According to PBEsol+DMFT at 600 K, SrCrCl₄ (space group I4/mcm) (double counting: following, kelvin: 600) has a mean long-time local moment on chromium in dynamical mean-field theory of 4.0 Bohr magnetons.